Calculated properties

ωB97M-V/C-PCM//B3LYP-D4 gives the wet-etch step in which aqueous F⁻ breaks the W-O bond of the WO₃ cluster model WO₂(OH)-OWO₂OH (microsolvated by 3 extra waters, 1 mol/L etchant, metal binds the entering ligand first) (remark: this method missed its lab check; no saddle was found, so a constrained structure stands in for it; includes the metal's uptake of water; the metal may hold too few waters; forms with a further bridge, which can be much lower, were left out) a ΔG_TS2 relative to the free reactants (W-O breaking, T = 25 °C) of -92.9 kJ mol⁻¹.